[r2SCAN] NiGeS in Pca2₁: E_nonpolar − E_polar = 266 meV/atom
[r2SCAN] ScWN3 in R3c: E_nonpolar − E_polar = 128 meV/atom